DFT results

rev-vdW-DF2 run on decomposition of adsorbed CHOH to adsorbed CH and adsorbed OH on Al/Co-terminated CoAl(110) finished: d_TS(C-O), breaking bond = 1.79 angstrom, imaginary frequency of the transition state (magnitude, rigid slab) = 256 cm^-1, total net Bader charge of the adsorbed species in the TS geometry = -0.99 e, ZPE correction to E_a,fwd = -0.04 eV
harmonic transition-state theory on r²SCAN+rVV10//rev-vdW-DF2 run on reaction Mo((CH3)3CN)(NH2)* → Mo((CH3)3CNH)(NH)* on Mo/N-terminated β-Mo2N(001) (remark: the same calculation in rev-vdW-DF2 missed its lab check on barriers; the program warned about an electronic state; a much lower path may exist) finished: log10 of the forward rate constant in s⁻¹ at 200 °C = -14.6, log10 of the forward rate constant in s⁻¹ at 300 °C = -9.7, log10 of the forward rate constant in s⁻¹ at 400 °C = -6.3
r²SCAN+rVV10 on r²SCAN geometries run on Na atom dissolved interstitially in amorphous Y₂O₃, charge state +1, averaged over cells (remark: not checked against measurements; a learned potential made the glass) finished: effective migration barrier over 10 Å, measured from the lowest site = 2.59 eV
rev-vdW-DF2 + harmonic transition-state theory run on inward diffusion of B at the ferromagnetic Co(0001) surface, boron at 2.1 atoms per nm², moving from its lowest energy minimum at depths up to 2.15 Å to its lowest at depths of 2.15 to 4.3 Å (remark: not checked against measurements; a lower route may have been missed) finished: lg(k/s⁻¹) at 200 °C = -7.3, lg(k/s⁻¹) at 300 °C = -3.8, lg(k/s⁻¹) at 400 °C = -1.3
transition-state theory on r²SCAN+rVV10 run on clean strained-Si (001) surface (2×1, −3.0% in-plane strain), reaction SiH4(g) → SiH3* + H* (dissociative adsorption) at the two atoms of one dimer (bare Si and bare Si), slab model with a 2.22 nm² lateral cell (remark: this method missed its lab check on barriers) finished: log10 of the reaction rate per free site in s⁻¹ from the gas at 1 Torr and 400 °C = 3.4, log10 of the reaction rate per free site in s⁻¹ from the gas at 1 Torr and 600 °C = 3.3, log10 of the reaction rate per free site in s⁻¹ from the gas at 1 Torr and 800 °C = 3.3, log10 of the reaction rate per free site in s⁻¹ from the gas at 1 Torr and 1000 °C = 3.4, log10 k (s⁻¹) for barrier crossing from the adsorbed state, 400 °C = 9.9, log10 k (s⁻¹) for barrier crossing from the adsorbed state, 600 °C = 10.3
PBE0-D3(BJ)//ωB97X-D3(BJ) run on gaseous CrOF4, name: tetrafluorooxochromium (remark: not checked against measurements; the double hybrid and the other functionals disagree) finished: vertical ionization energy = 14.03 eV, adiabatic ionization energy (rearranged cation) = 12.37 eV
r2SCAN run on amorphous In-Ga-O with In:Ga = 1:2, O atom (bonded to 2 In and 2 Ga; 2.91 Å from the defect) at an O vacancy holding one H (charge -1; as H on metal; the missing O was bonded to 2 In and 2 Ga; nearest metals Ga at 1.9 Å, Ga at 2.4 Å, In at 2.5 Å, In at 2.6 Å and In at 2.7 Å) (remark: not checked against measurements; a learned potential made the glass; metals trap two of the electrons, and in HSE06 such forms are almost never as stable as charge +1; without the cell's charged background, about 0.2 eV higher per unit of positive charge; with the core hole its sign may differ) finished: initial-state O 1s binding energy relative to the average for oxygen in the defect-free film = 0.15 eV, ΔE_B(O 1s, initial state) with respect to the same site in the defect-free cell = -0.01 eV
RPBE ΔSCF on r²SCAN+rVV10 geometries run on bare Mo(110), C atom (in C5H15N2Si; bonded to 3 H and Si) of reacted SiMe2(NMe2)2 (split into C5H15N2Si (on Mo) and CH3 (on Mo)), coverage 0.89 per nm² (remark: its lab check passed, but had no case like this; other products may be lower) finished: binding energy E_b of the carbon 1s level with respect to the Fermi energy after calibration to one experimental line = 284.00 eV
r²SCAN + SOC + Boltzmann transport run on YAu₂Si₂ (space group I4/mmm) (remark: the same calculation in r2SCAN missed its lab check) finished: electrical resistivity due to phonon scattering at 373 K, current along a = 26.7 μΩ-cm, c-axis phonon-limited resistivity at 373 K = 25.2 μΩ-cm, directionally averaged electron-phonon resistivity at 373 K = 26.2 μΩ-cm
r2SCAN run on C-segregated Mo(001)/TiN(001) coincidence interface, area per solute 0.79 nm², supercell with 8:9 surface cells, rotation angle 45°, in-plane strains in TiN of -0.7% and -0.7% (remark: not checked against measurements; an idealized interface, with no sites tried inside the TiN) finished: segregation energy at the most stable site, relative to an interstitial site in bulk Mo (negative = favorable segregation) = -2.23 eV
transition-state theory on rev-vdW-DF2//r²SCAN+rVV10 run on p(2×2) asymmetric-dimer structure of clean Si₀.₅Ge₀.₅(100), reaction Ge2H6 → GeH2(GeH3)* + H*, 1.22 nm² slab cell, gas phase at 10 Pa (remark: this method missed its lab check on sticking probabilities; a lower path may exist; one random arrangement of the alloy) finished: Arrhenius activation energy of the reaction from the adsorbed state at 250 °C = 0.20 eV, log10[k(250 °C)/s⁻¹] for the adsorbed precursor state reacting = 9.7, log10 of the reverse rate constant in s⁻¹ at 250 °C = -1.3, lg(r_f / s⁻¹) per site, reverse reaction excluded, T = 250 °C = 2.7
RPBE//r²SCAN+rVV10 run on chlorine-passivated (2×1) reconstruction of the germanium (001) surface, outside the reaction site, reaction SiH2Cl2(g) → SiHCl2* + H* (dissociative adsorption) at the two atoms of one dimer (bare Ge and bare Ge), slab model with a 2.56 nm² lateral cell (remark: r2SCAN+rVV10 missed its lab check on barriers) finished: ΔE‡ (from the adsorbed state) = 0.86 eV, saddle-point energy relative to the separated reactants = 0.91 eV, reverse reaction barrier = 1.39 eV, energetic span of the reaction path (largest rise from any state to a later one) = 0.91 eV